Simulation summary

* A-lanthanum(III) oxide, vacancy-Hf pair (VO–HfLa), charge -3, spin 1, on the O site with 4 La at a mean 2.39 Å, about Cs symmetry, nucleus: La with 7 O at 2.39 to 2.82 Å, 6.58 Å from the atom with the most spin: DD-PBE0 on HSE06 geometries (remark: hardly checked against measurements for such a metal; the ground state is unsure; the orbital term is left out, and may be large; the isotropic part lacks core polarization) ¹³⁹La Fermi contact hyperfine coupling 6.66 MHz, lanthanum-139 axial hyperfine parameter b (with A∥ = a + 2b) -0.28 MHz